First-principles data

r²SCAN-L gives Ti3VO8 (space group Immm) (remark: doubtful: it includes the strain energy of another functional's geometry) a mixing energy relative to VO2 and TiO2 in the P42/mnm structure of 20.18 meV/atom.